Calculated properties

crystal, symmetry, case, theory, remark, resonant frequency of phonon–defect scattering [THz]
4H-SiC, P63mc, "I on C's site, 4H polytype, hexagonal (h) C site, charge +3", r2SCAN + T-matrix, not checked against measurements; the defect's scattering is probably a little low; a weak resonance can come from the cell's size, 4.0